Calculated properties

Formula  Space group  Functional  Result
SnO2Se2Cl8  C2/c  r2SCAN+rVV10  V/N 25.5 Å^3/atom
Ti3Ir4Al8  Fm-3m  r²SCAN  stiffness coefficient c11 287 GPa; stiffness coefficient c12 121 GPa; stiffness coefficient c44 118 GPa
wurtzite-stannite Ag2HgSnS4  -  r2SCAN+rVV10  bulk elastic modulus 59 GPa
C12H12BiI3N2  P-1  HSE  computed band gap 3.30 eV
PtSbS  Pca21  r²SCAN  mean Bader charge on platinum atoms -0.34 e; mean Bader charge on antimony atoms 0.92 e; mean Bader charge on sulfur atoms -0.58 e
Ca3Mn2O7  I4/mmm  r2SCAN+U  main component Vzz of the EFG tensor at Mn -1.36 ×10²¹ V/m²; EFG asymmetry parameter η at the Mn site 0.01; absolute value of eQV_zz/h at the manganese nucleus 10.9 MHz; maximum manganese nuclear quadrupole resonance (NQR) frequency 3.26 MHz
CaCuSn3  Cmmm  r²SCAN  mass density 6.11 g/cm3
BaPd2SnBi  P2_1/m  r2SCAN+rVV10  ρλ product along the least favorable axis 47.5 ×10⁻¹⁶ Ω m²